DFT results

galena (PbS) (Fm-3m), Cr on Pb's site / hybrid DFT (HSE06) / nearest-neighbour Cr–S distance, charge state +1 2.49 Å / off-center distance of the Cr dopant, charge state +1 0.00 Å / nearest-neighbour Cr–S distance, charge state 0 2.58 Å / off-center distance of the Cr dopant, charge state 0 0.00 Å
H2O adsorbed on Mo(110) precovered with 2.9 (CH3)3CN per nm², 1.75 nm² cell / optB88-vdW//rev-vdW-DF2 (remark: the same calculation in rev-vdW-DF2 missed its lab check on clean surfaces; the clean surface's cell may differ in width) / adsorption energy penalty vs. the clean surface (positive = weaker binding) 0.16 eV
Nb3Al (Pm-3n, no. 223), unsupported (111) film with a thickness of 0.64 nm, made, 9 atomic layers, Al-terminated on both sides, T = 300 K, transport along [10-1] / PBEsol + non-self-consistent spin-orbit coupling on rescaled r²SCAN geometries (remark: not checked against measurements) / ballistic-limit G/W (chemical potential shift Δμ = -0.2 eV) 3.46 G₀/nm / ballistic-limit G/W (chemical potential shift Δμ = -0.1 eV) 3.40 G₀/nm / ballistic-limit G/W (chemical potential shift Δμ = +0.1 eV) 2.51 G₀/nm / ballistic-limit G/W (chemical potential shift Δμ = +0.2 eV) 2.11 G₀/nm
clean GaN(10-10), band of the symmetric Ga-N stretch of N bonded to three Ga and Hf (mixed with the skeletal bend at Ga bonded to four N; 2 modes per cell) at the reacting site after the step Hf(NMe2)4 → Hf(NMe2)3* + NMe2*, A_cell = 1.0 nm² / rev-vdW-DF2 (remark: the product may have lower forms) / average length of the bonds undergoing the stretching vibration 2.011 Å
a-InGaZnO4 surface at a coverage of 6.9 OH/nm², band of the Ga-O stretch of O bonded to Al, Ga and In (mixed with the Al-O stretch of O bonded to Al, Ga and In; skeletal bend at In bonded to five O; one mode per cell) at the reacting site after the step O-H* + AlMe3 → O-AlMe2* + CH4, A_cell = 1.2 nm² / DFT-PBEsol (remark: not checked against measurements; one small patch, and a learned potential made the glass; the product may have lower forms; rough, from few k-points) / infrared intensity per cell, sum of the two in-plane polarizations 110 km/mol
non-crystalline In-Zn oxide of metal composition In:Zn = 1:5, O atom (bonded to 4 Zn at 1.90 to 2.10 Å), undefected host, quenched structure no. 6 / DFT (r2SCAN) (remark: such values missed their lab check; a learned potential made the glass) / ¹⁷O QCC (C_Q) -1.88 MHz / electric field gradient asymmetry parameter 0.67
P21/c monoclinic ZrO2 with cation-site Al (6.25%) and anion-site H (3.12%), fully relaxed, single Zr30Al2O62H2 SQS / r²SCAN+rVV10 / effective CN of H 2.2 / average bond length of H 2.063 Å
Sn adatom on Re(0001) / r²SCAN+rVV10 (remark: this method missed its lab check on barriers) / adatom migration barrier for hopping in the most favourable direction 0.138 eV
third transition state in the aqueous oxidation of the Si-Si bond of SiH2(SiH3)-SiH3 (a cluster model of silicon) by HO2⁻, no further explicit waters, etchant at 1 mol/L, multistep oxidation; at this point: Si-O forms, Si-Si breaks and O-O breaks / ωB97M-V/SMD//B3LYP-D4 / Si(central)–Si(leaving) Wiberg index 0.65 / IAO-derived charge of the silicon center 0.55 e / IAO charge on the leaving Si 0.29 e
glassy GeO2, one Ar atom, at one cell's bottleneck, in a ring of 7 Ge and 7 O atoms, centred 1.51 Å from the nearest atom of the undisturbed glass, closest contact Ar to O 2.69 Å / r²SCAN on r²SCAN+rVV10 geometries (remark: not checked against measurements; a learned potential made the glass) / percolation barrier for permeation through the glass, measured from the free gas 1.88 eV / E_TS − E_min for diffusion (TS: highest point of the easiest path through the glass, min: lowest-energy site) 1.98 eV
Si(110):F (1 F per top Si), etch step (*Si)(*SiF)2SiF + F2(g) → (*Si)(*SiF)SiF2 + *SiF2 (F2 breaking the Si-Si chain bond), 1.25 nm² slab model / r²SCAN+rVV10 (remark: not checked against measurements; the molecule's second half may instead land elsewhere or escape) / ΔE (separated reactants → product) -7.06 eV
baddeleyite-type HfO2, barium–carbon defect pair (Ba_Hf–C_O), charge +1, spin 1/2, on the O site with 3 Hf at a mean 2.08 Å, about C1 symmetry, nucleus: Hf with 7 O at 2.03 to 2.24 Å and 1 C at 2.46 Å, 2.46 Å from the atom with the most spin / DD-PBE0 on HSE06 geometries (remark: this charge is never the stable one) / N↑ − N↓ in the atom's Voronoi cell 0.042 electrons
cleavage of CH3CH2CH2* into CH3CHCH2* + H* on a D0₂₃ ZrAl3(110) slab terminated by Al / RPBE//rev-vdW-DF2 (remark: not checked against measurements) / surface reaction energy ΔE, each adsorbate in its own cell 0.21 eV
initially clean β-Si3N4(10-10) with 9.1 H/nm² adsorbed, reaction 1/2 H2(g) → H(surface), A = 1.32 nm² per surface cell / r²SCAN+rVV10 (remark: not checked against measurements; a rebuilt layer, which a real surface needn't reach) / mean reaction energy between zero coverage and this coverage -1.56 eV / average ΔE of reaction over the coverage range from 6.0 per nm² to the present coverage -1.41 eV
MoSi2 (I4/mmm), S migration by the interstitial mechanism, in the slowest direction, along [001] / RPBE + harmonic transition-state theory on rescaled r²SCAN geometries and vibrations (remark: not checked against measurements; most of the impurity would be trapped at vacancies, so a measured diffusivity would be lower) / common logarithm of the diffusion constant in m² s⁻¹ at 100 °C -22.4 / common logarithm of the diffusion constant in m² s⁻¹ at 400 °C -15.4 / common logarithm of the diffusion constant in m² s⁻¹ at 800 °C -12.2 / activation energy for diffusion from the Arrhenius slope at 400 °C 1.16 eV / log10 of the diffusion pre-exponential factor D_0 (m²/s) at 400 °C -6.7
non-crystalline In-Ga oxide of metal composition In:Ga = 2:1, In atom (bonded to 5 O; to 6 O without the defect; 2.56 Å from the defect) at an O vacancy holding one H (charge +1; as H on metal; the missing O was bonded to 4 In; nearest metals In at 2.2 Å, In at 2.2 Å, In at 2.5 Å, In at 2.6 Å and Ga at 3.6 Å) / DFT (r2SCAN) (remark: such values missed their lab check, which had only other elements; a learned potential made the glass) / ¹¹⁵In NMR quadrupolar coupling parameter C_Q 326 MHz / electric field gradient asymmetry parameter 0.43